Computed values

At the DFT-r2SCAN level, NaTlCrCl₄ (Pmmm, orthorhombic) shows a density ρ of 3.14 g/cc, an energy above the convex hull of competing phases of 148 meV atom⁻¹ and a cohesion energy of 3.10 eV atom⁻¹.

According to DFT-r2SCAN, VReCo₂Si₂ (Imm2, orthorhombic) has a density ρ of 9.93 g/cc, an energy above the convex hull of competing phases of 36 meV atom⁻¹, a cohesion energy of 5.60 eV atom⁻¹ and a total density of states (TDOS) at EF of 0.53 per eV per atom.

At the DFT-r2SCAN level, KNaRe2O8 (I-4) shows a density ρ of 5.03 g/cc, an energy above the convex hull of competing phases of 11 meV atom⁻¹ and a cohesion energy of 5.32 eV atom⁻¹.

According to r2SCAN+rVV10, Cs₂KAuF₆ (P4/mmm, tetragonal) has a density ρ of 5.12 g/cc, an energy above the convex hull of competing phases of 15 meV atom⁻¹ and a cohesion energy of 3.52 eV atom⁻¹.

At the DFT-r2SCAN level, Cm₃Pd₂Ga₅Al₄ (Amm2, orthorhombic) shows a density ρ of 8.83 g/cc, an energy above the convex hull of competing phases of 123 meV atom⁻¹, a cohesion energy of 4.01 eV atom⁻¹ and a total density of states (TDOS) at EF of 0.35 per eV per atom.

At the DFT-r2SCAN level, FeCoSi (P3m1, trigonal) shows a density ρ of 7.40 g/cc, an energy above the convex hull of competing phases of 25 meV atom⁻¹, a cohesion energy of 5.05 eV atom⁻¹ and a total density of states (TDOS) at EF of 0.23 per eV per atom.

When Hf3Ni2Si3 (Cmcm) is measured, the density is 9.97 g/cm³ (orthorhombic, X-ray density, X-ray diffraction). At the DFT-PBE level, Hf₃Ni₂Si₃ (Cmcm, orthorhombic) shows a density ρ of 9.97 g/cc, a cohesion energy of 6.18 eV atom⁻¹ and a total density of states (TDOS) at EF of 0.43 per eV per atom.

According to DFT-PBE, CaRuF₅ (C2/c, monoclinic) has a density ρ of 3.62 g/cc, an energy above the convex hull of competing phases of 67 meV atom⁻¹, a cohesion energy of 4.63 eV atom⁻¹ and a total density of states (TDOS) at EF of 0.73 per eV per atom.

At the DFT-r2SCAN level, RuTeSe (Pca21) shows a density ρ of 8.51 g/cc, an energy above the convex hull of competing phases of 21 meV atom⁻¹ and a cohesion energy of 4.14 eV atom⁻¹.

According to DFT-PBE, NaMnVF₆ (P-31c, trigonal) has a density ρ of 3.48 g/cc, an energy above the convex hull of competing phases of 30 meV atom⁻¹ and a cohesion energy of 4.58 eV atom⁻¹.

As measured, Ir2S3 (Pbcn) has a cohesive energy of 5.06 eV per atom. As measured, Ir2S3 (orthorhombic, Pbcn) has a density of 10.2 g/cm³ (298 K). According to DFT-PBE, Ir₂S₃ (Pbcn, orthorhombic) (without spin polarization) has a density ρ of 9.98 g/cc and a cohesion energy of 5.14 eV atom⁻¹.

According to DFT-PBE, anti-Ruddlesden–Popper Ca₄As₂O (I4/mmm, tetragonal) has a density ρ of 3.37 g/cc, an energy above the convex hull of competing phases of -60 meV atom⁻¹ and a cohesion energy of 4.10 eV atom⁻¹.

According to DFT-r2SCAN, VMo₂S₄ (C2/m, monoclinic) has a density ρ of 5.32 g/cc, an energy above the convex hull of competing phases of 21 meV atom⁻¹ and a cohesion energy of 4.95 eV atom⁻¹.

At the DFT-r2SCAN level, Cs2NiTe2 (P-1) shows a density ρ of 4.64 g/cc, an energy above the convex hull of competing phases of 52 meV atom⁻¹ and a cohesion energy of 2.92 eV atom⁻¹.

When Pb2MoO5 (C2/m) is measured, the density is 7.1 g/cm³ (single crystal). According to DFT-r2SCAN, Pb₂MoO₅ (C2/m, monoclinic) has a density ρ of 7.01 g/cc, an energy above the convex hull of competing phases of -4 meV atom⁻¹ and a cohesion energy of 4.98 eV atom⁻¹.

At the r2SCAN+D4 level, Bi₂Ir₃AsS₃ (C2, monoclinic) shows a density ρ of 11.19 g/cc and an energy above the convex hull of competing phases of 211 meV atom⁻¹.

At the r2SCAN+rVV10 level, CsPt₄Sb₂ (Cmmm, orthorhombic) shows a density ρ of 11.43 g/cc, an energy above the convex hull of competing phases of 12 meV atom⁻¹, a cohesion energy of 4.79 eV atom⁻¹ and a total density of states (TDOS) at EF of 0.47 per eV per atom.

Experimentally, TlCl (Pm-3m) has a density of 7004 kg/m³ (303 K) and a cohesive energy of 121.7 kcal/mol, or 2.639 eV per atom. At the r2SCAN+rVV10 level, TlCl (P213) shows a density ρ of 6.68 g/cc, an energy above the convex hull of competing phases of 35 meV atom⁻¹ and a cohesion energy of 3.01 eV atom⁻¹.

At the r2SCAN+U level, NaV₄O₅ (P1, triclinic) shows a density ρ of 4.92 g/cc and an energy above the convex hull of competing phases of 41 meV atom⁻¹.

At the DFT-PBE level, NaPdF3 (Cmcm) shows a density ρ of 3.41 g/cc, an energy above the convex hull of competing phases of 34 meV atom⁻¹ and a cohesion energy of 3.48 eV atom⁻¹.

Experiment gives K2SrP4O12 (I-4) a density of 2.838 g/cm³ (tetragonal, X-ray diffraction). According to DFT-r2SCAN, K₂SrP₄O₁₂ (I-4, tetragonal) has a density ρ of 2.85 g/cc, an energy above the convex hull of competing phases of -13 meV atom⁻¹ and a cohesion energy of 5.27 eV atom⁻¹.

As measured, Rb2CrCl4 (phase not stated) has a density of 2.91 g/cm³. At the r2SCAN+U level, Rb₂CrCl₄ (Cmce, orthorhombic) shows a density ρ of 2.92 g/cc and an energy above the convex hull of competing phases of -24 meV atom⁻¹.

According to DFT-r2SCAN, SrTiN₂ (P4/nmm, tetragonal) has a density ρ of 4.68 g/cc, an energy above the convex hull of competing phases of -134 meV atom⁻¹ and a cohesion energy of 5.62 eV atom⁻¹.

At the DFT-PBE level, K2CdO2 (I4/mmm) shows a density ρ of 3.30 g/cc, an energy above the convex hull of competing phases of 13 meV atom⁻¹ and a cohesion energy of 2.88 eV atom⁻¹.